Computed values

La2Ag2O5 in C2/m, (100) in-plane biaxial strain of -4.5% by r2SCAN → average DOS within approximately ±0.2 eV of the Fermi level 0.283 states/eV per atom, E_strained − E_unstrained 44.85 meV atom⁻¹, average in-plane stress (σ_xx + σ_yy)/2 (tensile > 0) -10.92 GPa
MgIrZn2 in I4/mmm by PBEsol → average DOS within approximately ±0.2 eV of the Fermi level 0.351 states/eV per atom, mean Fermi velocity ⟨v_F⟩ 6.932 10⁵ m/s, modulus of rigidity (Hill average) 55.64 GPa, E_VRH 147.1 GPa, second-order elastic constant C11 167.4 GPa, second-order elastic constant C12 120.6 GPa